Simulation summary

DFT-r2SCAN gives a (101)-oriented surface of CaZn4Al2 intermetallic (I4/mmm) (film thickness 8.2 Å) a surface energy of 0.89 J/m². DFT-r2SCAN predicts that a (010)-oriented surface of La2NiGaSi2 (lanthanum nickel gallium silicide) (Imm2) (film thickness 8.4 Å) (remark: doubtful: it includes the strain energy of another functional's geometry) has a surface energy of 1.37 J/m². DFT-r2SCAN gives a (001)-oriented surface of ordered Ge0.5Si0.5O2 (P-421m) (film thickness 5.6 Å) a surface energy of 1.11 J/m². MS-PBEl gives the (010) surface of RhSbO4 (P21/c) (6.9 Å film) (remark: doubtful: it includes the strain energy of another functional's geometry) a surface energy of 1.21 J/m².